First-principles data

At the DFT-r2SCAN level, an added Nb atom in ZrB2 in P6/mmm (having taken the site of one B, which it pushed off) shows a magnetic moment on the Nb atom of 0 μB, a relaxation volume ΔV_rel of 32.4 Å³, a minimum Nb-B distance of 2.02 Å and a minimum Nb-Zr distance of 2.52 Å.